Calculated properties

Within DFT (r2SCAN), the polar Pca2₁ phase of Hf0.5Zr0.5O2 with 6.25 cat.% Sn ((001) layer, 0% biaxial strain, one quasi-random Hf15Zr15Sn2O64 structure, lowest polarization-inversion path found with no constraint on the path, 32 formula units) (remark: not checked against measurements) is found to have a polarisation switching barrier of 38.1 meV per formula unit.
a 5-atom Re cluster on bare CoSi2(111), ending in a Si-Co-Si trilayer (lowest heaped or upright form) was studied in r2SCAN+rVV10, where its d_min(Re-Re) in the cluster equals 2.46 Å, its shortest interatomic distance to Si in the surface equals 2.36 Å, its total Bader charge of the cluster equals -0.33 e, its μ_spin(cluster), Hirshfeld equals 1.7 Bohr magnetons and its adhesion energy from a single-point free-cluster reference at the supported geometry (positive if bound) equals 18.59 eV.
An O atom (neighbours Ga at 1.83 Å (which has 4 O), Ga at 1.93 Å (5 O), In at 2.11 Å (5 O)) in amorphous oxide of In and Ga in the atomic ratio 1:2 (pristine structure from quench run 7, 1 eV line broadening, absolute energy scale set by the measured peak of ZnO) was studied in LAK with a full core hole on r2SCAN geometries (remark: not checked against measurements; a learned potential made the glass), where its O K-edge absorption intensity at the top of peak 1 of 4 (as a cross section) equals 1.15 Mb, its O K-edge XAS peak cross-section (peak 2 of 4) equals 0.74 Mb, its O K-edge XANES peak cross-section (peak 3 of 4) equals 0.77 Mb and its absolute height of the 4th of 4 oxygen K-edge XAS peaks equals 0.45 Mb.
Within ωB97M-V/SMD//B3LYP-D4, the aqueous oxidation of the Si-C bond of Si(OSiH3)(OH)2-CH3 (a cluster model of a low-k organosilicate) by HO2⁻ (3 further explicit waters, etchant at 1 mol/L, multistep oxidation) (remark: this method missed its lab check; the change with temperature is unreliable; probably too high, as this functional overestimates saddles with a long O-O bond) is found to have a ΔG‡(80 °C, largest rise from reactants or any earlier minimum) of 131.5 kJ mol⁻¹ and a log10(k_Eyring/s⁻¹) per bond at 80 °C with 1 mol/L etchant of -6.6.
The complex formed by Be incorporated on the Ga sublattice and S incorporated on the N sublattice in gallium(III) nitride (charge 0, Cs symmetry, local vibrational mode: the 3rd highest of 5, mostly of atoms other than the defect's Be, in a phonon gap) was studied in DFT (r2SCAN) (remark: its lab check passed, but had no case like this), where its Δω_harm (³²S → ³⁴S, one S at 2.14 Å from the defect Be atom) equals -8.8 cm^-1.
Within DFT (r2SCAN), an O atom (bonded to 3 Ga; 3.85 Å from the defect) at interstitial H (charge -1; as a hydroxyl; nearest metals Ga at 2.3 Å, Ga at 2.6 Å, In at 2.7 Å, Ga at 2.8 Å and Ga at 3.1 Å) in amorphous oxide of In and Ga in the atomic ratio 1:5 (remark: not checked against measurements; a learned potential made the glass; metals trap two of the electrons, and in HSE06 such forms are almost never as stable as charge +1; without the cell's charged background, about 0.2 eV higher per unit of positive charge; with the core hole its sign may differ) is found to have a ΔE_B(O 1s, initial state) with respect to the pristine-film O average of 0.34 eV and an initial-state O 1s core-level binding energy shift relative to the same atom in the defect-free structure of 0.14 eV.
Within r2SCAN+rVV10, ZrO2:Ge,Sn (6.25 and 6.25 cat%, respectively) in the monoclinic P21/c phase (no applied stress, one SQS realization with cell contents Zr28Ge2Sn2O64) (remark: not checked against measurements) is found to have a direction-averaged optical permittivity of 4.80.
Within hybrid DFT (HSE06), the complex formed by Ge incorporated on the Al sublattice and Zr incorporated on the Al sublattice in α-aluminium oxide (charge +1, spin 1/2, about C3 symmetry, nucleus: Zr with 6 O at 2.04 to 2.08 Å, part of the defect, 2.74 Å from the atom with the most spin) (remark: this charge is never the stable one; the isotropic part is numerically unsure by about 3 MHz; the isotropic part lacks core polarization) is found to have a ⁹¹Zr principal hyperfine coupling constant of smallest magnitude of 9.21 MHz, an intermediate-magnitude principal value of the ⁹¹Zr hyperfine tensor of 14.5 MHz and a largest-magnitude principal value of the ⁹¹Zr hyperfine tensor of 14.5 MHz.